First-principles data

| Crystal | System | Theory | Remark | Average cation Bader charge in cation layer 1 [e] | Average cation Bader charge in cation layer 2 [e] | Average cation Bader charge in cation layer 3 [e] | Average cation Bader charge in cation layer 4 [e] | Average cation Bader charge in cation layer 5 [e] | Average cation Bader charge in cation layer 6 [e] |
|---|---|---|---|---|---|---|---|---|---|
| a shorted capacitor of polar (Pca21) Hf0.5Zr0.5O2 (111) between Ru(0001) electrodes | 6 cation planes thick, ordered alloy, hcp Ru strained to fit the film, abrupt single-domain model, polarization counted from cubic fluorite, with 1/2 O removed and 1/2 F added for each outermost cation at its top interface, polarized away from the top interface, planes counted from the interface that the polarization points away from | r2SCAN+rVV10 | not checked against measurements | 2.55 | 2.67 | 2.67 | 2.67 | 2.67 | 2.51 |
| ferroelectric t-PbTiO3(001) (P4mm) between (001)-oriented platinum plates with no voltage across them | 17 cation planes thick, ending in TiO2, fcc Pt strained to fit the film, abrupt single-domain model, with Zr in place of all the outermost cations at its top interface, polarized away from the top interface, planes counted from the interface that the polarization points away from | r2SCAN+rVV10 | not checked against measurements | 2.56 | 1.36 | 2.29 | 1.43 | 2.29 | 1.43 |